Crystal	Space group	System	Method	Remark	Result
zinc-blende GaAs	F-43m	Se on As's site next to interstitial H, in its lowest form at each charge	DFT-HSE06	-	change in defect formation energy at -1.5% volumetric strain under hydrostatic deformation, charge state 0 48 meV; change in defect formation energy at +1.5% volumetric strain under hydrostatic deformation, charge state 0 -49 meV; change in defect formation energy at -2% biaxial strain in the (001) plane, most favorable orientation, charge state 0 72 meV; change in defect formation energy at +2% biaxial strain in the (001) plane, most favorable orientation, charge state 0 -77 meV; formation energy at -1% strain under [110] uniaxial stress relative to the unstrained crystal, charge state 0, energetically most favourable orientation 11 meV; formation energy at +1% strain under [110] uniaxial stress relative to the unstrained crystal, charge state 0, energetically most favourable orientation -27 meV
bare m-ZrO₂(1̄11) surface	-	reaction Zr(OiPr)2* + iPrOH(g) → Zr(OiPr)3* + H* (on O) at a top Zr atom (originally bonded to 6 O), surface unit cell of 1.33 nm²	rev-vdW-DF2//r²SCAN+rVV10	not checked against measurements; a state may be metastable; crowded by its periodic images	reaction energy for uptake of the ligand -0.48 eV
tetragonal MoSi₂	I4/mmm	brittle cleavage on a (001) plane containing an interstitial carbon layer, C11b-type structure, C coverage 2.44 nm⁻² (1 per 4 in-plane primitive cells), neutral supercell, cut across a 1.33 Å interplanar gap, both faces Si-terminated	PBEsol on rescaled r²SCAN geometries	not checked against measurements	segregation energy per C atom from the bulk to the relaxed fracture surface (negative for an embrittler) -3.74 eV; relative shift of the relaxed separation work from the pure-crystal value -27.9 %; Griffith work of fracture after relaxation (both fracture surfaces together) 3.80 J m-2
deposition of TiSi₂(s) from TiI₄(g) and 4 SiH₃Cl(g), releasing 2 SiCl₂(g), 6 H₂(g) and 2 I2(g)	-	-	optB88-vdW//rev-vdW-DF2	this method missed its lab check, putting depositions too far uphill	electronic contribution to the reaction energy 5.61 eV; Gibbs free energy of reaction at 200 °C and 1 bar partial pressure of each gas 2.60 eV; Gibbs free energy of reaction at 300 °C and 1 bar partial pressure of each gas 2.04 eV; Gibbs free energy of reaction at 400 °C and 1 bar partial pressure of each gas 1.48 eV
conversion of adsorbed (CH₃)₂NNH₂ to adsorbed CH₃N(CH₂)NH₂ plus adsorbed hydrogen on Ru(0001) covered beforehand by 1.3 DMPD per nm²	-	1.59 nm² cell, dmpd: 2,4-dimethylpentadienyl	r²SCAN+rVV10//rev-vdW-DF2	the same calculation in rev-vdW-DF2 missed its lab check on clean surfaces' barriers	activation barrier relative to the adsorbed reactant 0.62 eV
the reaction HCHO* → CH2* + O* on Rh(111) precovered with 9.9 CO per nm²	-	1.01 nm² cell	RPBE//rev-vdW-DF2	-	transition-state energy relative to the separately adsorbed products 1.23 eV; transition-state energy relative to the gas-phase reactant 2.03 eV; transition-state destabilization relative to the clean surface, both energies referenced to the gas (positive = less stable) 1.25 eV
the gas-phase ligand exchange Pt(CH3)2(CO)2 + SiCl(CH3)3 → Pt(CH3)Cl(CO)2 + Si(CH3)4	-	-	ωB97M-V//ωB97X-D3(BJ)	not checked against measurements	molar reaction enthalpy Δ_rH at T = 298 K 13.3 kJ/mol; Gibbs free energy of reaction at 100 °C and 1 bar 18.6 kJ/mol; Gibbs free energy of reaction at 200 °C and 1 bar 19.9 kJ/mol; Gibbs free energy of reaction at 300 °C and 1 bar 21.1 kJ/mol; Gibbs free energy of reaction at 400 °C and 1 bar 22.4 kJ/mol
mono-F-terminated Si(100)-(2×1) (one F bonded to each dimer atom)	-	etch step (*Si)2(*SiF)SiF + HF(g) → (*Si)2SiF2 + *SiHF (HF breaking the Si-Si dimer bond), surface unit cell of 1.18 nm²	transition-state theory on rev-vdW-DF2//r²SCAN+rVV10	r2SCAN+rVV10 missed its lab check on barriers	base-10 logarithm of the forward rate constant in s⁻¹ at 25 °C, with the adsorbed state as the initial state -10.8; base-10 logarithm of the forward rate constant in s⁻¹ at 250 °C, with the adsorbed state as the initial state -0.8; base-10 logarithm of the forward rate constant in s⁻¹ at 600 °C, with the adsorbed state as the initial state 4.5
gas-phase dissociative ionization e⁻ + Co(acac)(CO) → Co(acac)⁺ + CO + 2 e⁻	-	acac: acetylacetonato	B2GP-PLYP-D3(BJ)//ωB97X-D3(BJ)	not checked against measurements	thermodynamic energy threshold E_thr at 0 K 8.82 eV
N on O's site with added H near the interface of amorphous Al2O3 on β-Ga2O3(-201)	-	3.3 Å inside β-phase Ga₂O₃ from interface #1	DFT-HSE06	one site in one model; the passivant doesn't stay bonded at the defect	net spin polarization N↑ − N↓ in charge state +3 1 Bohr magnetons; maximum Hirshfeld spin moment on a single atom (N), charge state +3 0.61 Bohr magnetons
uncovered AlN (101̄0) crystal face	-	etch step CH2F2(g) → CH2 (on 1 N) + 2 F (each on 1 Al), with the surface's Al-N formed, and Al-N parted (CH2F2 breaking its C-F bond), 0.93 nm² supercell	r²SCAN+rVV10	crowded by its periodic images	calculated gap between the highest occupied and lowest unoccupied levels of the thin slab before reaction, including surface states 3.12 eV; calculated transition-state bandgap of the thin slab with surface states 1.68 eV; calculated E_g of the thin slab with adsorbed products, surface states included 3.21 eV
rhombohedral ZnInGaO₄	R3m	Ce_Ga center, modeled as ordered, q = +1 defects at 1E20/cm³, no phonon scattering by electrons or holes	HSE06 (partly with r²SCAN force constants) + T-matrix and Boltzmann transport	the same calculation in r2SCAN missed its lab check on dopants that give free carriers; the real, disordered material conducts heat much less well	⟨τ_ph-def⁻¹⟩ at 0.5 THz (mass difference only) 0.0058 ns⁻¹; ⟨τ_ph-def⁻¹⟩ at 1 THz (mass difference only) 0.099 ns⁻¹; ⟨τ_ph-def⁻¹⟩ at 1.5 THz (mass difference only) 0.64 ns⁻¹; ⟨τ_ph-def⁻¹⟩ at 2 THz (mass difference only) 2.0 ns⁻¹; ⟨τ_ph-def⁻¹⟩ at 3 THz (mass difference only) 3.9 ns⁻¹; ⟨τ_ph-def⁻¹⟩ at 4 THz (mass difference only) 36 ns⁻¹